Cd3Mg4O7 (Imm2) by PBEsol → hole conductivity effective mass (directional harmonic mean) 1.439 m0
In4Ga4SSe7 (P3m1), +0.75% (0001) biaxial strain by PBEsol+D3 → hole conductivity effective mass (directional harmonic mean) 0.362 m0